Calculated properties

Within DD-PBE0, H interstitial in amorphous Ga-Zn-O (Ga:Zn = 1:1) (N = 162 atoms, sample 2, E$_{F}$ − E$_{CBM}$ = 0, with respect to ½H$_{2}$) (remark: a learned potential made the glass; not checked against measurements; corrected for the glass's own relaxation) is found to have a formation energy at the most stable site (charge +1) of 0.12 eV.
V_O defect in amorphous In-Ga-Zn oxide, In/Ga/Zn = 1/3/6 (sample-averaged, Fermi level at the conduction band minimum (n-type limit), ½O$_{2}$ reference) was studied in r²SCAN (remark: a learned potential made the glass; not checked against measurements), where its formation energy at the most stable site (charge +2) equals 2.37 eV and its formation energy at the most stable site (charge 0) equals 2.77 eV.
Within r²SCAN, hydrogen interstitial defect in amorphous In-Ga-Zn oxide of metal composition In:Ga:Zn = 2:2:1 (N = 168 atoms, sample 4, E$_{F}$ − E$_{CBM}$ = 0, with respect to ½H$_{2}$) (remark: a learned potential made the glass; not checked against measurements) is found to have a formation energy at the most stable site (charge +1) of -1.15 eV and a formation energy at the most stable site (charge -1, counting only the hydride at -1) of 0.48 eV.
hydrogen interstitial defect in amorphous In-Ga-Zn oxide of metal composition In:Ga:Zn = 4:1:1 (N = 174 atoms, sample 5, E$_{F}$ − E$_{CBM}$ = 0, with respect to ½H$_{2}$) was studied in r²SCAN (remark: a learned potential made the glass; not checked against measurements; the trap may ionise in a larger cell; includes a lasting rearrangement of the glass), where its formation energy at the most stable site (charge -1, as a hydroxyl beside two trapped electrons) equals 0.49 eV.
O-site vacancy in 1:1 In:Ga amorphous oxide (cation atomic ratio) (N = 180 atoms, sample 8, E$_{F}$ − E$_{CBM}$ = 0, with respect to ½O$_{2}$) was studied in HISS (remark: a learned potential made the glass; not checked against measurements), where its formation energy at the most stable site (charge 0) equals 2.80 eV.
Within r²SCAN, an O vacancy in amorphous Ga-Zn oxide (Ga:Zn = 2:1) (168-atom sample no. 8, Fermi level at the conduction band minimum, against ½O2) (remark: a learned potential made the glass; not checked against measurements) is found to have a formation energy at the most stable site (charge 0) of 2.71 eV.
Within HISS, oxygen vacancy in low-density amorphous InGaZnO$_{4}$ (5.53 g/cm³) (N = 168 atoms, sample 3, E$_{F}$ − E$_{CBM}$ = 0, with respect to ½O$_{2}$) (remark: a learned potential made the glass; not checked against measurements) is found to have a formation energy at the most stable site (charge +2) of 3.68 eV and a formation energy at the most stable site (charge 0) of 2.86 eV.
hydrogen interstitial defect in amorphous In-Ga-Zn oxide of metal composition In:Ga:Zn = 1:2:1 (N = 171 atoms, sample 3, E$_{F}$ − E$_{CBM}$ = 0, with respect to ½H$_{2}$) was studied in HSE06 (relaxed in HSE06) (remark: a learned potential made the glass; not checked against measurements), where its formation energy at the most stable site (charge +1) equals -0.77 eV and its formation energy at the most stable site (charge -1, counting only the hydride at -1) equals 0.64 eV.
H interstitial in amorphous Ga-Zn-O (Ga:Zn = 5:1) (sample-averaged, Fermi level at the conduction band minimum (n-type limit), ½H$_{2}$ reference) was studied in DD-PBE0 (remark: a learned potential made the glass; not checked against measurements), where its formation energy at the most stable site (charge +1) equals 0.17 eV and its formation energy at the most stable site (charge -1, counting only the hydride at -1) equals -0.31 eV.
Within HSE06, V_O defect in amorphous In-Ga-Zn oxide, In/Ga/Zn = 1/4/1 (N = 174 atoms, sample 6, E$_{F}$ − E$_{CBM}$ = 0, with respect to ½O$_{2}$) (remark: a learned potential made the glass; not checked against measurements) is found to have a formation energy at the most stable site (charge +2) of 3.32 eV and a formation energy at the most stable site (charge 0) of 2.69 eV.
H interstitial in amorphous In-Ga-O (In:Ga = 1:5) (N = 180 atoms, sample 1, E$_{F}$ − E$_{CBM}$ = 0, with respect to ½H$_{2}$) was studied in DD-PBE0 (remark: a learned potential made the glass; not checked against measurements; includes a lasting rearrangement of the glass), where its formation energy at the most stable site (charge -1, as a hydroxyl beside two trapped electrons) equals 0.03 eV.
Within HISS, V_O defect in amorphous In-Ga-Zn oxide, In/Ga/Zn = 1/3/2 (N = 168 atoms, sample 8, E$_{F}$ − E$_{CBM}$ = 0, with respect to ½O$_{2}$) (remark: a learned potential made the glass; not checked against measurements) is found to have a formation energy at the most stable site (charge +2) of 3.67 eV and a formation energy at the most stable site (charge 0) of 3.27 eV.
hydrogen interstitial defect in amorphous In-Ga-Zn oxide of metal composition In:Ga:Zn = 3:2:1 (N = 174 atoms, sample 8, E$_{F}$ − E$_{CBM}$ = 0, with respect to ½H$_{2}$) was studied in DD-PBE0 (remark: a learned potential made the glass; not checked against measurements; includes a lasting rearrangement of the glass), where its formation energy at the most stable site (charge -1, as a hydroxyl beside two trapped electrons) equals -0.23 eV.
O-site vacancy in 1:5 Ga:Zn amorphous oxide (cation atomic ratio) (N = 150 atoms, sample 2, E$_{F}$ − E$_{CBM}$ = 0, with respect to ½O$_{2}$) was studied in DD-PBE0 (remark: a learned potential made the glass; not checked against measurements; corrected for the glass's own relaxation), where its formation energy at the most stable site (charge 0) equals 2.46 eV.
Within HSE06 (relaxed in HSE06), an O vacancy in amorphous In-Zn oxide (In:Zn = 1:3) (153-atom sample no. 3, Fermi level at the conduction band minimum, against ½O2) (remark: a learned potential made the glass; not checked against measurements) is found to have a formation energy at the most stable site (charge +2) of 1.69 eV and a formation energy at the most stable site (charge 0) of 2.57 eV.
Within DD-PBE0, hydrogen interstitial defect in amorphous In-Ga-Zn oxide of metal composition In:Ga:Zn = 3:1:2 (N = 168 atoms, sample 4, E$_{F}$ − E$_{CBM}$ = 0, with respect to ½H$_{2}$) (remark: a learned potential made the glass; not checked against measurements; includes a lasting rearrangement of the glass) is found to have a formation energy at the most stable site (charge -1, as a hydroxyl beside two trapped electrons) of -0.25 eV.
V_O defect in amorphous In-Ga-Zn oxide, In/Ga/Zn = 4/2/3 (N = 168 atoms, sample 6, E$_{F}$ − E$_{CBM}$ = 0, with respect to ½O$_{2}$) was studied in HISS (remark: a learned potential made the glass; not checked against measurements; corrected for the glass's own relaxation), where its formation energy at the most stable site (charge +2) equals 2.94 eV.
Within HSE06 (relaxed in HSE06), H interstitial in amorphous In-Zn-O (In:Zn = 1:1) (N = 162 atoms, sample 6, E$_{F}$ − E$_{CBM}$ = 0, with respect to ½H$_{2}$) (remark: a learned potential made the glass; not checked against measurements; the trap may ionise in a larger cell) is found to have a formation energy at the most stable site (charge -1, as a hydroxyl beside two trapped electrons) of -0.03 eV.
H interstitial in amorphous Ga-Zn-O (Ga:Zn = 1:2) (N = 156 atoms, sample 6, E$_{F}$ − E$_{CBM}$ = 0, with respect to ½H$_{2}$) was studied in HSE06 (relaxed in HSE06) (remark: a learned potential made the glass; not checked against measurements), where its formation energy at the most stable site (charge +1) equals -0.53 eV and its formation energy at the most stable site (charge -1, counting only the hydride at -1) equals -0.19 eV.
Within HISS, H interstitial in amorphous In-Zn-O (In:Zn = 2:1) (N = 168 atoms, sample 1, E$_{F}$ − E$_{CBM}$ = 0, with respect to ½H$_{2}$) (remark: a learned potential made the glass; not checked against measurements; includes a lasting rearrangement of the glass) is found to have a formation energy at the most stable site (charge -1, as a hydroxyl beside two trapped electrons) of -0.55 eV.
H interstitial in amorphous In-Ga-O (In:Ga = 3:1) (N = 180 atoms, sample 5, E$_{F}$ − E$_{CBM}$ = 0, with respect to ½H$_{2}$) was studied in HSE06 (relaxed in HSE06) (remark: a learned potential made the glass; not checked against measurements), where its formation energy at the most stable site (charge +1) equals -1.42 eV, its formation energy at the most stable site (charge -1, counting only the hydride at -1) equals 1.04 eV and its formation energy at the most stable site (charge -1, as a hydroxyl beside two trapped electrons) equals 0.16 eV.
Within HISS, an O vacancy in amorphous In-Ga-Zn oxide (In:Ga:Zn = 2:3:1) (174-atom sample no. 4, Fermi level at the conduction band minimum, against ½O2) (remark: a learned potential made the glass; not checked against measurements) is found to have a formation energy at the most stable site (charge 0) of 2.83 eV.
Within r²SCAN, interstitial H in amorphous In-Ga-Zn oxide (In:Ga:Zn = 2:1:1) (171-atom sample no. 7, Fermi level at the conduction band minimum, against ½H2) (remark: a learned potential made the glass; not checked against measurements) is found to have a formation energy at the most stable site (charge +1) of -1.37 eV and a formation energy at the most stable site (charge -1, counting only the hydride at -1) of 0.65 eV.
Within HSE06, an O vacancy in amorphous In-Zn oxide (In:Zn = 1:2) (156-atom sample no. 5, Fermi level at the conduction band minimum, against ½O2) (remark: a learned potential made the glass; not checked against measurements) is found to have a formation energy at the most stable site (charge +2) of 2.01 eV and a formation energy at the most stable site (charge 0) of 2.31 eV.
Within HSE06 (relaxed in HSE06), H interstitial in amorphous In-Ga-O (In:Ga = 2:1) (N = 180 atoms, sample 5, E$_{F}$ − E$_{CBM}$ = 0, with respect to ½H$_{2}$) (remark: a learned potential made the glass; not checked against measurements) is found to have a formation energy at the most stable site (charge +1) of -1.07 eV and a formation energy at the most stable site (charge -1, counting only the hydride at -1) of 0.96 eV.
Within HISS, hydrogen interstitial defect in amorphous In-Ga-Zn oxide of metal composition In:Ga:Zn = 3:1:1 (N = 168 atoms, sample 2, E$_{F}$ − E$_{CBM}$ = 0, with respect to ½H$_{2}$) (remark: a learned potential made the glass; not checked against measurements; the trap may ionise in a larger cell) is found to have a formation energy at the most stable site (charge -1, as a hydroxyl beside two trapped electrons) of 0.48 eV.
Within DD-PBE0, a-Ga$_{2}$O$_{3}$:H_i (N = 180 atoms, sample 5, E$_{F}$ − E$_{CBM}$ = 0, with respect to ½H$_{2}$) (remark: a learned potential made the glass; not checked against measurements) is found to have a formation energy at the most stable site (charge +1) of 0.30 eV and a formation energy at the most stable site (charge -1, counting only the hydride at -1) of -0.65 eV.
Within r²SCAN, interstitial H in amorphous In-Zn oxide (In:Zn = 5:1) (mean over samples, Fermi level at the conduction band minimum, against ½H2) (remark: a learned potential made the glass; not checked against measurements) is found to have a formation energy at the most stable site (charge +1) of -1.74 eV and a formation energy at the most stable site (charge -1, counting only the hydride at -1) of 1.09 eV.
hydrogen interstitial defect in amorphous In-Ga-Zn oxide of metal composition In:Ga:Zn = 5:1:3 (N = 168 atoms, sample 3, E$_{F}$ − E$_{CBM}$ = 0, with respect to ½H$_{2}$) was studied in r²SCAN (remark: a learned potential made the glass; not checked against measurements; the trap may ionise in a larger cell; includes a lasting rearrangement of the glass), where its formation energy at the most stable site (charge -1, as a hydroxyl beside two trapped electrons) equals 0.74 eV.
V_O defect in amorphous In-Ga-Zn oxide, In/Ga/Zn = 5/1/6 (N = 162 atoms, sample 7, E$_{F}$ − E$_{CBM}$ = 0, with respect to ½O$_{2}$) was studied in HISS (remark: a learned potential made the glass; not checked against measurements), where its formation energy at the most stable site (charge 0) equals 2.59 eV.
Within r²SCAN, hydrogen interstitial defect in amorphous In-Ga-Zn oxide of metal composition In:Ga:Zn = 10:1:1 (N = 177 atoms, sample 4, E$_{F}$ − E$_{CBM}$ = 0, with respect to ½H$_{2}$) (remark: a learned potential made the glass; not checked against measurements) is found to have a formation energy at the most stable site (charge +1) of -1.66 eV, a formation energy at the most stable site (charge -1, counting only the hydride at -1) of 0.97 eV and a formation energy at the most stable site (charge -1, as a hydroxyl beside two trapped electrons) of 0.45 eV.
Within HISS, hydrogen interstitial defect in amorphous In-Ga-Zn oxide of metal composition In:Ga:Zn = 2:1:2 (N = 161 atoms, sample 1, E$_{F}$ − E$_{CBM}$ = 0, with respect to ½H$_{2}$) (remark: a learned potential made the glass; not checked against measurements) is found to have a formation energy at the most stable site (charge +1) of -0.69 eV and a formation energy at the most stable site (charge -1, counting only the hydride at -1) of 0.77 eV.